compound, space group, method, net magnetic moment [μB/atom]
BaPd₂Sn, #59, r2SCAN, 0.0